Simulation summary

(001)-oriented FeLaF6 surface [Fm-3m, #225], d_slab = 8.5 Å | hybrid DFT (HSE06) | electron affinity (EA): 4.69 eV
(110)-oriented Ga4CoRh3 surface [P4/mmm, #123], d_slab = 10.5 Å | DFT (PBEsol) | total magnetic moment per atom: 0.00 μB per atom
Al3ZnAg4Ca2 [P-4m2, #115], O_i^{0}, vs. pure elements, 30 atoms/cell | DFT (PBEsol) | ΔEf: -3.60 eV
Pt2MoSi3 [Pmc2_1, #26], Mo_i^{0}, supercell of 24 atoms | r²SCAN+SOC | mean density of states in a window of roughly ±0.4 eV centred on EF: 0.282 states/eV per atom
LaLiC2O6 [C2/c, #15], Li_La^{0}, supercell of 40 atoms | r²SCAN+rVV10 | net μ_spin per cell: 2 μ_B | maximum spin magnetic moment on a single atom: 0.193 μ_B
Bi2Pd4Sr3Sb2 [P-3m1, #164] | DFT (r2SCAN) | E_form: -0.77 eV atom⁻¹
Pd3Te4 [C2/m, #12] | DFT (r2SCAN) | unit cell dimension a: 13.21 Å | b-axis lattice constant: 4.181 Å | c-axis lattice parameter: 7.003 Å | ρ: 8.338 g/cm3 | mean NN distance: 2.729 Å | β (conventional cell): 121.3 °
(010)-oriented ordered GeS0.4Se0.4Te0.2 surface [Cm, #8], d_slab = 7.8 Å | HISS+SOC | theoretical band gap: 1.44 eV
(100)-oriented Ga4Ti2La surface [I4/mmm, #139], d_slab = 10.3 Å | vdW-DF3-opt2 (remark: doubtful: it includes the strain energy of another functional's geometry) | surface energy: 1.52 J m⁻²
RuNa4H6 [R-3c, #167], Ir_Ru, 1 of 4 replaced | DFT (r2SCAN) | substitutional energy: 0.37 eV
(010)-oriented Sn2Au3Pd4 surface [C2/m, #12], d_slab = 8.3 Å | DFT (r2SCAN) | work function Φ: 4.73 eV
PtIr2Sc4 [R-3m, #166] | PET-MAD-S 1.6 (machine-learned potential) | E_form: -1.06 eV atom⁻¹
WNb2Hf2C5 [R3m, #160], O_C (next to 3 Hf and 3 W), 1 of 20 replaced | r²SCAN+D3(BJ)-ATM | substitutional energy: -3.09 eV
langasite-type Ba3Ga3Si2NbO14, Sb_Si, 1 of 4 replaced | mBEEF (remark: doubtful: it includes the strain energy of another functional's geometry) | substitutional energy: 7.12 eV
SrCu2O2 [I41/amd], Cu-site B, 1 out of 12 | PBE0 | theoretical max. energy gap near EF: 2.885 eV | theoretical electronic gap between occupied and empty levels: 2.885 eV [measured: SrCu2O2 (I41/amd): band gap 3.2 eV (p-type)]
Ti3Nb3Rh4Cu4Al2 [Fmm2] | DFT (PBEsol) | mean density of states in a window of roughly ±0.4 eV centred on EF: 0.766 states/eV per atom | Ti3Rh2Cu2Al–Nb3Rh2Cu2Al mixing energy (Pmm2 endmembers as reference): -3.094 meV/atom